crystal & symmetry & system & functional & calculated smallest valence-to-conduction band gap at the same k-point [eV] \\
\hline
GaAlN$_2$ & No. 8 & (010)-oriented surface, 4.8 Å film & HSE06@PBE & 2.772 \\